Simulation summary

| Formula | Functional | Remark | Clamped-ion relative permittivity | Static dielectric constant ε0 |
|---|---|---|---|---|
| melt-quenched amorphous Ta0.69Si0.21Pb0.1Ox | r2SCAN+rVV10 | a learned potential made the glass | 3.79 | 15.7 |